Simulation summary

* (100) silicon with a 2×1 dimer reconstruction and every dimer atom singly Br-terminated, etch step (*Si)2SiBr2 + H2O(g) → (*Si)SiBr2(OH) + *SiH (H2O breaking the Si-Si back bond; once the site has reacted with 1 Br2), 1.18 nm² cell: r²SCAN+rVV10 (remark: includes the strain of a crowded layer; one ligand starts as a bridge to another atom; other bonds change too) newly formed Si–O bond distance in the product state 1.63 Å, newly formed Si–H bond distance in the product state 1.48 Å
* diamond (111) slab with every top-layer C capped by a single H, band of the C-H stretch of CH3 bonded to N (3 modes per cell) at the reacting site after the step C-H* + Hf(NMe2)4 → C-Hf(NMe2)3* + HNMe2, 0.9 nm² cell: rev-vdW-DF2 (remark: the product may have lower forms) mean length of the bonds involved in the stretch 1.099 Å
* pristine Ru(0001) slab, gain peak (mostly the symmetric N-H stretch of NH2 bonded to two Ru) in the infrared difference spectrum (after less before, reacting groups only, field normal to the surface, 20 cm-1 line width) of the step N2H4 → NH2* + NH2* (N2H4 dissociates at its N-N bond), 1.0 nm² cell: r²SCAN+rVV10 (remark: such values missed their lab check in r2SCAN+rVV10; the product may have lower forms) harmonic frequency 3405 cm^-1
* Ag₃Sn in Pmmn, D0a structure, axes b < c < a, in tension along [001], other stresses relaxed: RPBE true tensile stress at 15% strain 3.54 GPa
* CO⁺ + Cr(CO)₄(PH₃) + 2e⁻ fragmentation channel of gas-phase Cr(CO)₅(PH₃) under electron impact: r²SCAN-D4//ωB97X-D3(BJ) (remark: not checked against measurements) Eth (thermochemical, 0 K) 15.79 eV
* diffusive transport of oxygen along the Ir(111)/TiN(111) coincidence interface (TiN terminated by N), matched at 16:13 surface cells, rotated by 13.9°, TiN strained by 0.8% and 0.8%: DFT (PBEsol) (remark: the same calculation in r2SCAN missed its lab check; an idealized interface; metastable, as the host can rebuild around the defect; some host atoms leave their sites in the lowest form) segregation energy from the Ir lattice interior, most stable bulk site as reference (negative = stable segregation) -2.76 eV
* α-Al₂O₃(0001) hydroxylated to 15.3 bridge-bonded OH per nm², ordered monolayer of the aminosilane C10H12F5NSi (O-H* + R-SiMe2(NMe2) → O-SiMe2R* + HNMe2, R = pentafluorophenyl), 2.56 molecules per nm², 2 per cell: rev-vdW-DF2 (remark: this kind of calculation missed its lab check) monolayer height, measured from the uncoated surface's highest atom to the molecules' highest atom with H omitted 6.6 Å
* gaseous Sn(OtBu)3, name: tris(tert-butoxo)tin: G0W0@ωB97X-D3(BJ)//ωB97X-D3(BJ) (remark: not checked against measurements) negative of the energy of occupied level 19 relative to vacuum, counted from the highest, degenerate levels grouped 18.7 eV, negative of the energy of occupied level 20 relative to vacuum, counted from the highest, degenerate levels grouped 22.3 eV, negative of the energy of occupied level 21 relative to vacuum, counted from the highest, degenerate levels grouped 24.6 eV, negative of the energy of occupied level 22 relative to vacuum, counted from the highest, degenerate levels grouped 29.7 eV, negative of the energy of occupied level 23 relative to vacuum, counted from the highest, degenerate levels grouped 30.2 eV
* anatase TiO₂ with 3 Ti replaced by B plus 1 B interstitial per 16 f.u., lowest arrangement found, stress-free, space group P1, the ideal anatase cell's axes a ≤ b: DFT-LDA (remark: not checked against measurements) unit-cell edge length a 3.769 Å, b-axis length 3.784 Å, c-axis lattice constant 9.223 Å, V/f.u. 32.86 Å³, maximum deviation of the cell angles from 90° 1.5 °
* CO-precovered (11.2 nm⁻²), Al-terminated RuAl(100) with adsorbed CO₂, 1.07 nm² cell: optB88-vdW//rev-vdW-DF2 (remark: the same calculation in rev-vdW-DF2 missed its lab check on clean surfaces; an adsorbed state may be short-lived) Ead (negative = bound) -0.18 eV
* amorphous In-Ga-Zn oxide (In:Ga:Zn = 2:1:3), O atom (neighbours Zn at 1.94 Å (which has 4 O), In at 2.04 Å (4 O), In at 2.10 Å (5 O); 3.88 Å from the defect) at interstitial H (charge -1; as H on metal; nearest metals Zn at 1.7 Å, In at 1.8 Å, Zn at 2.7 Å, Zn at 2.8 Å and Zn at 3.0 Å): LAK ΔSCF on r²SCAN geometries (remark: not checked against measurements; a learned potential made the glass; usually not the lowest form at this charge; includes a lasting rearrangement of the glass; without the cell's charged background, about 0.2 eV higher per unit of positive charge) ΔBE(O 1s) relative to the O mean in the defect-free film -0.47 eV
* gas-phase dissociative electron attachment e⁻ + S(NEtMe)2 → S(NEtMe)⁻ + NEtMe: PBE0-D3(BJ)//ωB97X-D3(BJ) (remark: not checked against measurements) Eth (thermochemical, 0 K) 0.83 eV
* amorphous multicomponent oxide with In, Ga and Zn cations in a mole ratio of 2:3:1, O atom (neighbours Ga at 1.81 Å (which has 3 O), Zn at 1.95 Å (4 O), In at 2.14 Å (5 O); 1.96 Å from the defect) at an O vacancy holding one H (charge +1; as H on metal; the missing O was bonded to 1 In, 2 Ga and 1 Zn; nearest metals Ga at 1.8 Å, Zn at 2.2 Å, In at 2.4 Å, Ga at 3.1 Å and Zn at 3.5 Å): HSE06 on r²SCAN geometries (remark: such values missed their lab check; a learned potential made the glass; includes a lasting rearrangement of the glass) electric quadrupole coupling constant C_Q of the O-17 nucleus 5.30 MHz, EFG asymmetry parameter η 0.21
* otherwise H-covered Ge(110), band of the wag of H bonded to B and Ge (mixed with the rock of BH2 bonded to two Ge; twist of BH2 bonded to two Ge; one mode per cell) at the reacting site after the step B2H6(g) → BH3* + BH3(g) (at two bonded surface atoms (bare Ge and bare Ge)), 1.4 nm² cell: rev-vdW-DF2 (remark: the product may have lower forms) harmonic frequency 379 cm^-1
* amorphous indium zinc oxide with an atomic In:Zn ratio of 2:1, In atom (neighbours O at 2.11, 2.13, 2.21, 2.25, 2.28 and 2.28 Å; nearest metal In at 3.26 Å; 2.57 Å from the defect) at interstitial H (charge +1; as a hydroxyl; nearest metals Zn at 2.5 Å, In at 2.6 Å, In at 2.6 Å, Zn at 2.7 Å and In at 2.8 Å): r2SCAN meta-GGA (remark: such values missed their lab check, which had only other elements; a learned potential made the glass) QCC C_Q for In-115 123 MHz, EFG asymmetry parameter η 0.32
* AlAs, Zn interstitial, in the lowest form on its migration path: DFT (PBEsol) (remark: not checked against measurements) diagonal component of the isotropic elastic dipole tensor, P11 = P22 = P33 (charge state +2, EF at VBM, positive for lattice expansion) 5.7 eV